Simulation summary

crystal  system  functional  remark  result
elementary step CH₂CHCH₂O* + O* → CH₂CHCHO* + OH* on Cu(111)  -  RPBE//rev-vdW-DF2  not checked against measurements  reaction energy (each species adsorbed separately) -0.29 eV
elementary step *CHCHC → *CCHC + *H on the Si/Ti-terminated (131) facet of TiSi₂ (C54 structure, a < b < c)  -  r2SCAN+rVV10//rev-vdW-DF2  not checked against measurements  reaction energy (each species adsorbed separately) 0.33 eV
surface step cyclo[CH₂CH₂CH₂CH₂CH₂CH]* → cyclo[CH₂CH₂CH₂CH₂CHCH]* + H* on the Ru/Si-terminated CsCl-type RuSi(110) surface  -  optB88-vdW//rev-vdW-DF2  not checked against measurements  reaction energy (each species adsorbed separately) 0.22 eV
amorphous SiO2 with 4.1 OH per nm²  reaction Mo(CO)6 → Mo(CO)5* + CO, 1.45 nm² cell  r2SCAN+rVV10  not checked against measurements; one patch of a glass that a learned potential made; the slab has a lower form  reaction energy (from the separated reactants to the adsorbed products) 0.15 eV; reaction energy (from the separated reactants to the separated products) 0.25 eV; desorption energy of the gaseous product 0.11 eV
elementary step *SiFI → *SiI + *F on the Ni/Si-terminated (010) facet of NiSi in the cell setting with b < a < c  -  optB88-vdW//rev-vdW-DF2  not checked against measurements  reaction energy (each species adsorbed separately) -0.14 eV
reaction SiI* → I* + Si* on Mo/Si-terminated tetragonal MoSi2(110)  -  RPBE//rev-vdW-DF2  not checked against measurements  reaction energy (each species adsorbed separately) -0.36 eV
the reaction Ru(acac)* → Ru* + acac* on Ru(10-15)  acac: acetylacetonate  optB88-vdW//rev-vdW-DF2  this method puts whole depositions too far uphill  reaction energy (each species adsorbed separately) -0.09 eV
reaction MoCp2* → Mo(Cp)* + (Cp)* on Mo(321)  -  RPBE//rev-vdW-DF2  this method puts whole depositions too far uphill  reaction energy (each species adsorbed separately) -0.66 eV
AlH₂F* → AlH₂* + F* on Al/Ir-terminated IrAl(110)  -  RPBE//rev-vdW-DF2  this method puts whole depositions too far uphill; a bond is so stretched that an adsorbate may be little more than its pieces  reaction energy (each species adsorbed separately) 1.40 eV
elementary step Al(CH₃)Cl* + * → Al(CH₃)* + Cl* on W(110)  -  r2SCAN+rVV10//rev-vdW-DF2  this method puts whole depositions too far uphill; a bond is so stretched that an adsorbate may be little more than its pieces  reaction energy (each species adsorbed separately) -0.39 eV
reaction ScCp2Cl* + H* → ScCpCl* + CpH* on Sc/Si-terminated ScSi(010) (axes c < a < b)  -  rev-vdW-DF2  this method puts whole depositions too far uphill; the program warned about an electronic state  reaction energy (each species adsorbed separately) 0.96 eV
elementary step CH₄* + * → CH₃* + H* on Co(0001)  -  optB88-vdW//rev-vdW-DF2  not checked against measurements  reaction energy (each species adsorbed separately) -0.06 eV
Si(100)-(2×1), with one Cl on each dimer atom  etch step (*Si)2(*SiCl)Si• + HF(g) → (*Si)2(*SiCl)SiF + H(g) (the dangling bond taking F from HF), 1.18 nm² cell  HSE06-D3(BJ)//r2SCAN+rVV10  not checked against measurements  reaction energy (from the separated reactants to the separated products) 0.31 eV
loss of a C atom from CCC* to the Rh(211) surface, leaving C2* + C*  -  optB88-vdW//rev-vdW-DF2  not checked against measurements  reaction energy (each species adsorbed separately) -0.88 eV
amorphous MoO₃ slab with a surface OH density of 4.1 per nm², modeling the native oxide on molybdenum  reaction Hacac → acac* + H* (by O-H scission; Hacac = acetylacetone (enol)), supercell area of 1.46 nm²  r2SCAN+rVV10  not checked against measurements; one patch of a glass that a learned potential made; the product is barely a minimum  reaction energy (from the separated reactants to the adsorbed products) -0.57 eV
otherwise H-covered Si(001)-2×1 with rebonded SB steps  reaction BH3(g) → BH2* + H* (dissociative adsorption; BH2 goes to the Ge atom and H to the Si atom) at two neighbouring rebonded atoms at a step's foot (bare Si and bare Ge), 4.73 nm² cell  rev-vdW-DF2//r2SCAN+rVV10  not checked against measurements  reaction energy (from the separated reactants to the product) -2.18 eV
formation of surface-bound ethylcyclopentadienyl and SiI₂ from adsorbed cyclo[C(CH₂CH₃)(SiI₂)CHCHCHCH] on the Si termination of CoSi₂(111)  -  r2SCAN+rVV10//rev-vdW-DF2  not checked against measurements  reaction energy (each species adsorbed separately) -0.47 eV
reaction Pt(CH3)2(cod)* + H* → Pt(CH3)(cod)* + CH4* on Si-terminated PtSi(011) (axes b < a < c)  cod: 1,5-cyclooctadiene  r2SCAN+rVV10//rev-vdW-DF2  this method puts whole depositions too far uphill  reaction energy (each species adsorbed separately) -0.23 eV
Ge(100)-(2×1), with one F on each dimer atom  etch step (*Ge)GeF3 + HF(g) → *GeH + GeF4(g) (HF breaking the last Ge-Ge back bond; once the site has reacted with 2 F2), 1.28 nm² cell  rev-vdW-DF2//r2SCAN+rVV10  not checked against measurements; may include the relief of strain in an etched pit  reaction energy (from the separated reactants to the separated products) 0.42 eV
surface reaction Al(N(CH₃)₂)[MeC(NMe)2]* → Al(N(CH₃)₂)* + MeC(NMe)2* on Al₃Sc(111) terminated by Al and Sc  Me-amd: N,N'-dimethylacetamidinate  rev-vdW-DF2  this method puts whole depositions too far uphill  reaction energy (each species adsorbed separately) 0.48 eV
reaction Ti(NH3)CpCl2* → Ti(NH2)CpCl2* + H* on N/Ti-terminated TiN(100)  -  r2SCAN+rVV10//rev-vdW-DF2  this method puts whole depositions too far uphill  reaction energy (each species adsorbed separately) -0.80 eV
Mo(NH₂)F₄* → Mo(NH)F₄* + H* on the Mo/N-terminated β-Mo₂N(001) surface  -  r2SCAN+rVV10//rev-vdW-DF2  this method puts whole depositions too far uphill; may include the slab's own magnetism  reaction energy (each species adsorbed separately) 0.27 eV
Ta₂O₅ (amorphous)  reaction Ta-O + H2O → Ta-OH + H-O of one molecule with one Ta-O bond, averaged over 3 representative bonds  r2SCAN on r2SCAN+rVV10 geometries  the same calculation in r2SCAN+rVV10 missed its lab check on reaction energies; a learned potential made the glass; the search is unsure in glasses with a metal; at some sites the attacked bond doesn't fully break  reaction energy (from the free gas and the empty glass, negative if favourable) 0.35 eV
hydroxylated m-ZrO₂(1̄11) with 4.5 bridging OH/nm²  reaction Ru(tmm)(CO)3 → Ru(tmm)(CO)2* + CO (Ru(tmm)(CO)3 = tricarbonyl(trimethylenemethane)ruthenium) at a full inhibitor layer of aniline (bound by aniline + OH* → C6H6N* + H2O; 2.3 per nm²), less one molecule per cell,, supercell area of 1.33 nm²  optB88-vdW//r2SCAN+rVV10  not checked against measurements  reaction energy (from the separated reactants to the adsorbed products) 0.07 eV; reaction energy (from the separated reactants to the separated products) 0.01 eV
the reaction Si2H6* → SiH3SiH2* + H* on Co/Si-terminated CoSi(100)  -  rev-vdW-DF2  not checked against measurements  reaction energy (each species adsorbed separately) -0.50 eV
dissociation of adsorbed SiH₂F into adsorbed SiHF and an adsorbed H atom on Si-terminated MnP-type RhSi(011) (axes b < a < c)  -  rev-vdW-DF2  not checked against measurements  reaction energy (each species adsorbed separately) -0.17 eV
otherwise clean Si(001)-2×1 with one Sb atom replacing the atom at the nearest equivalent top site not bonded to the site  reaction Cl* + H* → HCl(g) (recombinative desorption) at the two atoms of one dimer (Si-Cl and Si-H), surface supercell of 2.36 nm²  rev-vdW-DF2//r2SCAN+rVV10  not checked against measurements  reaction energy (to the separated products) 2.71 eV; reaction energy (to the adsorbed products, before desorption) 2.42 eV; desorption energy of the gaseous product 0.29 eV
the reaction Ni(NO)* → Ni* + NO* on Ni-terminated δ-Ni2Si(100) (axes b < a < c)  -  optB88-vdW//rev-vdW-DF2  this method puts whole depositions too far uphill  reaction energy (each species adsorbed separately) 0.09 eV
dissociation of adsorbed CH₃NH into adsorbed CH₃ and NH on the Si-terminated Mo₅Si₃(110) surface  -  optB88-vdW//rev-vdW-DF2  not checked against measurements  reaction energy (each species adsorbed separately) -0.37 eV
Al(CH₃)₂Cl + RuCl₄ → Al(CH₃)₂Cl₂ + RuCl₃ reaction with all species adsorbed on Al-terminated RuAl(100)  -  optB88-vdW//rev-vdW-DF2  this method puts whole depositions too far uphill; a bond is so stretched that an adsorbate may be little more than its pieces  reaction energy (each species adsorbed separately) -0.10 eV
OH-terminated amorphous HfO₂ (6.7 OH nm⁻²)  reaction OH* + ethanedithiol → C2H5S2* + H2O (ethanedithiol = 1,2-ethanedithiol), supercell area of 1.19 nm²  rev-vdW-DF2//r2SCAN+rVV10  not checked against measurements; one patch of a glass that a learned potential made; the product isn't quite the equation's  reaction energy (from the separated reactants to the adsorbed products) -0.57 eV; reaction energy (from the separated reactants to the separated products) -0.18 eV
otherwise clean Si0.25Ge0.75(001)-2×1, strained to the lattice of Si (−3.0%)  reaction Cl* + H* → HCl(g) (recombinative desorption) at the two atoms of one dimer (Si-Cl and Si-H), 2.36 nm² cell  r2SCAN+rVV10  not checked against measurements; one random arrangement of the alloy  reaction energy (to the separated products) 2.85 eV; reaction energy (to the adsorbed products, before desorption) 2.42 eV; desorption energy of the gaseous product 0.43 eV